Calculated properties

r2SCAN-D4//ωB97X-D3(BJ) gives the gas-phase reaction Si(CH3)2(N(CH3)2)2 + Si(OCH3)(OSiH3)3 → Si(CH3)2(N(CH3)2)(OSi(OSiH3)3) + N(CH3)3 (second reactant: a molecular model of a methoxy group; surface modeled: silica) (remark: not checked against measurements) an activation enthalpy at 298 K relative to the separated reactants on the singlet surface of 241.5 kJ mol⁻¹.
PBE0-D3(BJ)//ωB97X-D3(BJ) gives gas-phase ligand exchange between SiCl(CH3)3 and Si2H6 to form SiHCl(CH3)2 and CH3SiH2SiH3 (remark: not checked against measurements) an activation enthalpy at 298 K relative to the separated reactants on the singlet surface of 259.3 kJ mol⁻¹.
PBE0-D3(BJ) gives the gas-phase reaction PH2(NEtMe) → PH3 + MeN=CHMe (remark: not checked against measurements) a ΔH^‡(298 K), single step of 319.6 kJ mol⁻¹ and an entropy change from reactants to transition state at 298 K and 1 bar, one step of -4 J/(mol K).
ωB97M-V//PBE0-D3(BJ) gives the gas-phase reaction cyclo[CH(SiI3)CHCHCHCH] → cyclo[C(SiI2)CHCHCHCH] + HI (remark: this method missed its lab check on main-group barriers) a ΔH‡_298 (single step) of 278.8 kJ mol⁻¹.
r2SCAN-D4//PBE0-D3(BJ) gives the gas-phase reaction TaCl4(NEtMe) → TaCl4(NHMe) + C2H4 (remark: not checked against measurements) a ΔH^‡(298 K), single step of 257.1 kJ mol⁻¹.
CCSD(T)//PBE0-D3(BJ) predicts that the gas-phase reaction Ge(NMe2)2 → GeH(NMe2) + MeN=CH2 (remark: not checked against measurements) has a ΔH^‡(298 K), single step of 155.5 kJ mol⁻¹.
CCSD(T)//PBE0-D3(BJ) predicts that the gas-phase reaction RuCp2 + H2 → RuCpH + CpH (remark: not checked against measurements; the saddle lies below the separated products; oxidative addition wasn't searched) has a Δ‡H (one step, 298 K, from separated reactants) of 198.5 kJ mol⁻¹.
PW6B95-D3(BJ)//ωB97X-D3(BJ) gives the gas-phase silylation YCl3 + Si2H6 → Y(SiH3)Cl2 + SiH3Cl (remark: not checked against measurements; the saddle lies below the separated products) an activation enthalpy at 298 K relative to the separated reactants on the singlet surface of 88.8 kJ mol⁻¹.
ωB97M-V//PBE0-D3(BJ) gives the gas-phase reaction Ga(NMe2)3 + HF → GaF(NMe2)2 + HNMe2 (remark: not checked against measurements; the reactants first form a complex; the barrier from the reactants' complex may be much higher) a Δ‡H (one step, 298 K, from separated reactants) of -44.2 kJ mol⁻¹, a Gibbs free energy of activation at 298 K and 1 bar (one step, relative to separated reactants) of -3 kJ mol⁻¹, a Gibbs free energy of activation at 500 K and 1 bar (one step, relative to separated reactants) of 26 kJ mol⁻¹ and a Gibbs free energy of activation at 700 K and 1 bar (one step, relative to separated reactants) of 55 kJ mol⁻¹.
PBE0-D3(BJ) predicts that the gas-phase reaction cyclo[CH2CH2CH2CH2CHCH] → chd + H2 (chd: 1,3-cyclohexadiene) (remark: the same calculation in ωB97M-V missed its lab check on main-group barriers) has a ΔH‡_298 (single step) of 243.8 kJ mol⁻¹ and an Eyring activation entropy at 298 K and 1 bar (single step) of -7 J/(mol K).
ωB97M-V//PBE0-D3(BJ) gives the gas-phase reaction Zr(NEt2)4 + H2O → Zr(NEt2)3(OH) + HNEt2 (remark: not checked against measurements; the reactants first form a complex; the barrier from the reactants' complex may be much higher) a Δ‡H (one step, 298 K, from separated reactants) of -23.0 kJ mol⁻¹, a Gibbs free energy of activation at 298 K and 1 bar (one step, relative to separated reactants) of 32 kJ mol⁻¹, a Gibbs free energy of activation at 500 K and 1 bar (one step, relative to separated reactants) of 68 kJ mol⁻¹ and a Gibbs free energy of activation at 700 K and 1 bar (one step, relative to separated reactants) of 102 kJ mol⁻¹.
PBE0-D3(BJ)//ωB97M-V predicts that the gas-phase reaction In(OiPr) → InH + Me2CO (remark: not checked against measurements; the saddle lies below the separated products) has a ΔH^‡(298 K), single step of 111.6 kJ mol⁻¹.
r2SCAN+rVV10//PBE0-D3(BJ) gives the gas-phase reaction Al(CH3CH(CH2)CH3)2(CH3) → Al(CH3CH(CH2)CH3)(CH3)2 + CH3CHCH2 (remark: the same calculation in ωB97M-V missed its lab check on main-group barriers) a ΔH‡_298 (single step) of 126.5 kJ mol⁻¹.
r2SCAN-D4//ωB97X-D3(BJ) predicts that the gas-phase silylation WF6 + Si2Cl6 → W(SiCl3)F5 + SiCl3F (remark: not checked against measurements) has an activation enthalpy at 298 K relative to the separated reactants on the singlet surface of 238.5 kJ mol⁻¹.
r2SCAN-D4//ωB97X-D3(BJ) predicts that the protolytic elimination of HCl from WOCl4 + CH3OH to form WO(CH3O)Cl3 in the gas phase (remark: the same calculation in ωB97M-V missed its lab check on activation energies) has an activation enthalpy at 298 K relative to the separated reactants on the singlet surface of -17.1 kJ mol⁻¹.
CCSD(T)//PBE0-D3(BJ) predicts that the gas-phase reaction AsF3 + H2O → AsF2(OH) + HF (remark: not checked against measurements; the barrier from the reactants' complex may be much higher) has a Δ‡H (one step, 298 K, from separated reactants) of 81.5 kJ mol⁻¹.
PBE0-D3(BJ)//ωB97X-D3(BJ) gives the gas-phase reaction CoCp(CO) + SiH3OH → CoH(OSiH3)Cp(CO) (second reactant: a molecular model of a lone silanol, in its smallest model; surface modeled: silica) (remark: not checked against measurements) an activation enthalpy at 298 K relative to the separated reactants on the singlet surface of 97.1 kJ mol⁻¹.
CCSD(T)//PBE0-D3(BJ) gives the gas-phase reaction MoMe6 + H2O → MoMe5(OH) + CH4 (remark: not checked against measurements; the barrier from the reactants' complex may be much higher) a Δ‡H (one step, 298 K, from separated reactants) of 56.4 kJ mol⁻¹.
PW6B95-D3(BJ)//ωB97X-D3(BJ) gives gas-phase ligand exchange between NbF5 and Si2H6 to form NbHF4 and SiH3SiH2F (remark: not checked against measurements) an activation enthalpy at 298 K relative to the separated reactants on the singlet surface of 66.2 kJ mol⁻¹.
PW6B95-D3(BJ)//ωB97X-D3(BJ) gives the gas-phase ligand exchange SiH2Cl2 + SiH3N(CH3)2 → SiHCl2N(CH3)2 + SiH4 (remark: not checked against measurements; part of the path wasn't followed, so the barrier may be higher) an activation enthalpy at 298 K relative to the separated reactants on the singlet surface of 63.6 kJ mol⁻¹.
PBE0-D3(BJ) gives the gas-phase reaction In(tBu)3 → InH(tBu)2 + Me2C=CH2 (remark: not checked against measurements) a ΔH^‡(298 K), single step of 144.3 kJ mol⁻¹ and an entropy change from reactants to transition state at 298 K and 1 bar, one step of -11 J/(mol K).
PBE0-D3(BJ)//ωB97M-V predicts that the gas-phase reaction VBr4 + NH3 → VBr3(NH2) + HBr (remark: not checked against measurements; the barrier from the reactants' complex may be much higher) has a Δ‡H (one step, 298 K, from separated reactants) of 55.0 kJ mol⁻¹.
CCSD(T)//PBE0-D3(BJ) predicts that the gas-phase reaction GeH4 + H2S → GeH3(SH) + H2 (remark: not checked against measurements; the barrier from the reactants' complex may be much higher) has a Δ‡H (one step, 298 K, from separated reactants) of 234.8 kJ mol⁻¹.
optB88-vdW//PBE0-D3(BJ) predicts that the gas-phase reaction SiHF3 → SiF2 + HF (remark: the same calculation in ωB97M-V missed its lab check on main-group barriers) has a ΔH‡_298 (single step) of 326.9 kJ mol⁻¹.
PBE0-D3(BJ)//ωB97X-D3(BJ) gives the O-atom transfer PtCl2(CO)(g) + N2O(g) → PtOCl2(CO)(g) + N2(g) (remark: the same calculation in ωB97M-V missed its lab check on activation energies; strong spin-orbit coupling is left out) an activation enthalpy at 298 K relative to the separated reactants on the singlet surface of 122.6 kJ mol⁻¹.
r2SCAN-D4//PBE0-D3(BJ) predicts that the gas-phase reaction Ga(OEt)3 + H2O → Ga(OH)(OEt)2 + EtOH (remark: not checked against measurements; the saddle lies below the separated products; the reactants first form a complex; the barrier from the reactants' complex may be much higher) has a Δ‡H (one step, 298 K, from separated reactants) of -46.7 kJ mol⁻¹.
r2SCAN-D4//PBE0-D3(BJ) predicts that the gas-phase reaction SiMe3(NHiPr) → SiMe3(NH2) + propene (remark: not checked against measurements) has a ΔH^‡(298 K), single step of 276.0 kJ mol⁻¹.
PBE0-D3(BJ)//ωB97X-D3(BJ) predicts that the gas-phase oxidative addition Pt(CH3)2(cod) + CH3OH → PtH(CH3O)(CH3)2(cod) (cod: 1,5-cyclooctadiene) (remark: the same calculation in ωB97M-V missed its lab check on activation energies; part of the path wasn't followed, so the barrier may be higher) has an activation enthalpy at 298 K relative to the separated reactants on the singlet surface of 189.6 kJ mol⁻¹.
r2SCAN-D4//ωB97X-D3(BJ) gives the silyl-transfer reaction Ni(CH2CHCH2)2 + Si2H6 → Ni(CH2CHCH2)(SiH3) + SiH3CH2CHCH2 in the gas phase (remark: not checked against measurements; the saddle lies below the separated products) an activation enthalpy at 298 K relative to the separated reactants on the singlet surface of 1.4 kJ mol⁻¹.
r2SCAN-D4//PBE0-D3(BJ) predicts that the gas-phase reaction BH2(NiPr2) → BH3 + iPrN=CMe2 (remark: not checked against measurements; the saddle lies below the separated products) has a ΔH^‡(298 K), single step of 172.4 kJ mol⁻¹.
ωB97M(2)//PBE0-D3(BJ) predicts that the gas-phase reaction PH2(NEt2) → PH + HNEt2 (remark: not checked against measurements; the products need a change of spin) has a ΔH^‡(298 K), single step of 212.3 kJ mol⁻¹.
PBE0-D3(BJ)//ωB97X-D3(BJ) predicts that the gas-phase oxidative addition Ir(EtCp) + HI → IrH(EtCp)I (remark: the same calculation in ωB97M-V missed its lab check on activation energies; strong spin-orbit coupling is left out) has a TS enthalpy relative to isolated reactants (triplet surface, T = 298 K) of -107.9 kJ mol⁻¹.